Simulation summary

crystal; case; method; remark; migration energy of the Bi–vacancy pair on Rh sites along [-101] [eV]; migration energy of the Bi–vacancy pair on Rh sites along [1-21] [eV]
interphase-boundary diffusion of Bi along coincidence-matched Rh(111)/Al-terminated α-Al2O3(0001); matched at 3:1 surface cells, rotated by 30°, Al2O3 strained by -2.2% and -2.2%; r2SCAN meta-GGA; "this method missed its lab check; an idealized interface; the cell's two interfaces act on each other across the thin layer"; 2.04; 2.04